With r²SCAN+rVV10, we obtain for C₂₀H₁₈N₂O₆ (space group P-1) a band-gap shift per unit pressure of -60.0 meV/GPa, a computed bandgap volume deformation potential αV of 0.79 eV, a computed V(∂Eg^dir/∂V) of 0.33 eV and an inverse volume compressibility of 13.2 GPa. Calculations on Bi₂Sc₂Ca₂S (space group I4/mmm) with r²SCAN+rVV10 yield an interband ε2 averaged over 800–2500 nm of 8.5. With DFT-r2SCAN, we obtain for Nb4NiP (space group P4/mcc) an absorption cross section per unit volume of a small sphere in water from 400 to 700 nm of 11 μm²/μm³ and an absorption cross section per unit volume of a small sphere in water from 700 to 1350 nm of 3.1 μm²/μm³. With DFT-r2SCAN, we obtain for FeScC₂ (space group Amm2) a magnetization M of 0.0 μ_B/atom.